Computed values

orthorhombic SnSi5(010) [Imm2], 17.8 Å film, hydrogen-capped / PW91 / E_vac − E_CBM 3.8 eV
cubic ordered Zr0.75Ti0.25N [Pm-3m] / r2SCAN meta-GGA / density of states within about 0.4 eV of the Fermi energy 0.381 states/eV per atom
tetragonal HfCo2Si2(100) [I4/mmm], 5.6 Å film / PET-MAD-S 1.6 (machine-learned potential) / surface energy γ 2.9 J/m2
W3Ge2Si4 [C2/m] / DFT-LDA / volume per atom 14 Å3/atom
Ge3Si3N8 [P-6], C substituting for N (next to 1 Ge and 2 Si), 1 in 24 / WC (remark: doubtful: it includes the strain energy of another functional's geometry) / ΔE_sub 3.2 eV
A15 V3Si / GGA-PBEsol / lattice parameter a 4.649 Å [observed: a = 4.724 Å (A15)]
AlB3N4 [P-6m2] / DFT-LDA / formation energy from the elements -0.8 eV atom⁻¹
orthorhombic Sn5CdO6 [Pmm2], neutral tin monovacancy (site 3 of 3), 24-atom cell, from the pure elements / r²SCAN+D3(BJ) / E_f 2.5 eV